Simulation summary

At the DFT (r2SCAN) level, Co6 Zr7 (space group No. 166) (with the lattice vectors of Nb7Co6) shows a DOS near E_F (about ±0.4 eV) of 0.815 states/eV per atom. At the DFT-PBEsol level, C1 N3 Ti8 (space group No. 10) (at 6 GPa) shows a DOS near E_F (about ±0.4 eV) of 0.524 states/eV per atom. At the DFT-PBEsol level, C2 Ge1 Sn3 (space group No. 6) shows a DOS near E_F (about ±0.4 eV) of 0.109 states/eV per atom. At the DFT (LDA) level, Ir9 Nb1 Ta1 Ti1 (space group No. 99) shows a DOS near E_F (about ±0.4 eV) of 0.503 states/eV per atom. According to DFT-PBE, SnMoS5 (space group Pmn21) has a DOS near E_F (about ±0.4 eV) of 0.378 states/eV per atom. At the r2SCAN+D4 level, Sb (space group R-3m) (remark: doubtful) shows a DOS near E_F (about ±0.4 eV) of 0.406 states/eV per atom and an energy relative to the R-3m phase of 9.17 meV/atom. At the DFT (r2SCAN) level, Nb3 O9 Pb2 Sn1 (space group No. 164) (+1.6% biaxial strain parallel to (0001)) shows a DOS near E_F (about ±0.4 eV) of 0.344 states/eV per atom, a strain energy of 2.313 meV/atom and a mean in-plane normal stress in the tension-positive convention of 2.012 GPa. At the DFT-PBEsol level, Co4 Hf3 Ni2 Si6 (space group No. 22) (+1% equibiaxial strain in (001), other strain components zero) shows a DOS near E_F (about ±0.4 eV) of 0.644 states/eV per atom, a strain energy of 3.812 meV/atom and a mean in-plane normal stress in the tension-positive convention of 4.614 GPa.